DFT results

| compound | space group | method | result |
|---|---|---|---|
| CaReN<sub>3</sub> | C2/c | r2SCAN shifted to the HSE06 gap | refractive index at long wavelengths 2.53; electronic permittivity 6.43; refractive index at 589 nm 2.76; birefringence at long wavelengths 0.125; birefringence at 589 nm 0.253; Abbe number 7.3 |
| LiVMoF6 | P-31c | r2SCAN with spin–orbit coupling | magnetic anisotropy constant 0.11 MJ/m³; magnetic anisotropy energy 0.037 meV per magnetic atom; spin magnetisation 0.67 T |
| Pd<sub>15</sub>CuZn<sub>4</sub> | P4/mmm | DFT (r2SCAN) | colour CIELAB (L*) 83; colour CIELAB (a*) 0.00; colour CIELAB (b*) 1; colour CIELAB (C*) 1 |
| Ca<sub>3</sub>Cu<sub>2</sub>Zn<sub>7</sub> | R-3m | DFT (r2SCAN) | colour CIELAB (L*) 91; colour CIELAB (a*) -1; colour CIELAB (b*) 9; colour CIELAB (C*) 9 |
| PrB<sub>2</sub>O<sub>4</sub>Cl | P-1 | DFT (r2SCAN) | bulk over shear modulus 2.13; longitudinal sound speed 5.73 km/s; transverse sound speed 3.08 km/s; mean sound speed 3.44 km/s; Debye temperature 432 K; minimum lattice thermal conductivity 1.2 W/(m K) |
| Mg<sub>3</sub>PdIn<sub>3</sub> | P6<sub>3</sub>/mmc | DFT (r2SCAN) | reflectance (450 nm) 79 %; reflectance (550 nm) 76 %; reflectance (633 nm) 74 %; reflectance (650 nm) 75 % |
| LaCu<sub>2</sub>GaAl | I-4m2 | DFT (r2SCAN) | unscreened plasma energy of free electrons 5.25 eV; least unscreened plasma energy over polarisations 4.15 eV; lowest plasmon 13.26 eV; plasmonic quality −ε1/ε2 at 633 nm 0.24; sunlight absorbed by an opaque piece 38 %; daylight through a 10 nm film 30 % |
| Rb3(CO3)F | R-3c | DFT (r2SCAN) | elastic constant (C11) 47.5 GPa; elastic constant (C12) 20.1 GPa; elastic constant (C13) 22.3 GPa; elastic constant (C33) 39.4 GPa; elastic constant (C44) 11.6 GPa; elastic constant (C14) 0.6 GPa |
| CrVS<sub>3</sub> | P2<sub>1</sub>/m | DFT (r2SCAN) | mean Bader charge (Cr) 1.39 e; mean Bader charge (V) 1.48 e; mean Bader charge (S) -0.96 e |
| Zr3Ni2IrAl3 | P-62m | DFT (r2SCAN) | absorption of a small sphere in water (400 to 700 nm) 14 μm²/μm³; absorption of a small sphere in water (700 to 1350 nm) 4.6 μm²/μm³ |
| 2H-TaS2 | P63/mmc | r2SCAN+rVV10 | field gradient Vzz (Ta) -17.5 ×10²¹ V/m²; field gradient's asymmetry (Ta) 0.11; quadrupole coupling size (Ta) 1342 MHz; highest NQR line (Ta) 287 MHz; field gradient Vzz (S) -3.59 ×10²¹ V/m²; field gradient's asymmetry (S) 0.01 |
| Ca<sub>2</sub>Y | P-3m1 | DFT (r2SCAN) | mean Bader basin volume (Ca) 27.3 Å³; mean Bader basin volume (Y) 63.4 Å³ |
| La<sub>2</sub>NiPdGe<sub>2</sub> | P-6m2 | DFT (r2SCAN) | mean Bader charge (La) 1.57 e; mean Bader charge (Ni) -0.58 e; mean Bader charge (Pd) -0.92 e; mean Bader charge (Ge) -0.82 e |
| CrVAsO<sub>6</sub> | P4<sub>2</sub>nm | r2SCAN+U shifted to the HSE06 gap | refractive index at 589 nm (across c) 2.49; refractive index at 589 nm (along c) 2.56 |
| Ca3Ce2TiAs6 | C2/m | DFT (r2SCAN) | electron mass (at 6° from [101]) 1.3 m_e; electron mass (along b) 1.8 m_e; electron mass (at 6° from [10−1]) 2.6 m_e |
| apatite-type Cd<sub>5</sub>(PO<sub>4</sub>)<sub>3</sub>Cl | - | r2SCAN shifted to the HSE06 gap | onset of direct absorption at 1 per μm 5.18 eV; calculated onset above band gap 1.22 eV; onset of direct absorption at 10 per μm 6.16 eV; direct absorption at 589 nm 0.00 per μm; efficiency of an ideal solar cell 0.5 μm thick by direct absorption 0.0 % |